orthorhombic La2Co2SnC (Immm) by DFT-r2SCAN => slope of ln(magnetic moment) vs. ln(volume) 3.81, bulk modulus −V(∂P/∂V) 82.4 GPa
ScZrAl2 (P4/mmm) by DFT-r2SCAN => slope of ln(magnetic moment) vs. ln(volume) 1.78, bulk modulus −V(∂P/∂V) 93.7 GPa
monoclinic Ti4TaRu (C2/m) by DFT-r2SCAN => slope of ln(magnetic moment) vs. ln(volume) 14.1, bulk modulus −V(∂P/∂V) 154 GPa
hexagonal NaLi2Ru6O12 (P-6) by DFT-r2SCAN => slope of ln(magnetic moment) vs. ln(volume) 0.89, bulk modulus −V(∂P/∂V) 176 GPa
tetragonal Ti5Ir4In (P4/mmm) by DFT-r2SCAN => slope of ln(magnetic moment) vs. ln(volume) 3.89, bulk modulus −V(∂P/∂V) 181 GPa
tetragonal TaNi9Ga2 (P4/mmm) by DFT-r2SCAN => slope of ln(magnetic moment) vs. ln(volume) 1.32, bulk modulus −V(∂P/∂V) 216 GPa
rhombohedral In3Zr3TiSe8 (R-3m) by r²SCAN+rVV10 => slope of ln(magnetic moment) vs. ln(volume) 0.79, bulk modulus −V(∂P/∂V) 41.7 GPa
orthorhombic VRhIrZn (Pmm2) by DFT-r2SCAN => slope of ln(magnetic moment) vs. ln(volume) 1.45, bulk modulus −V(∂P/∂V) 233 GPa
triclinic MgMn2GaO6 (P1) by r²SCAN+U => slope of ln(magnetic moment) vs. ln(volume) 0.37, bulk modulus −V(∂P/∂V) 196 GPa
hexagonal PdAuO2 (P6_3/mmc) by DFT-r2SCAN => slope of ln(magnetic moment) vs. ln(volume) 0.34, bulk modulus −V(∂P/∂V) 147 GPa
ScTi2Al3 (Imma) by DFT-r2SCAN => slope of ln(magnetic moment) vs. ln(volume) 1.66, bulk modulus −V(∂P/∂V) 101 GPa
monoclinic Y2Fe2Al2C (C2/m) by DFT-r2SCAN => slope of ln(magnetic moment) vs. ln(volume) 1.10, bulk modulus −V(∂P/∂V) 90.6 GPa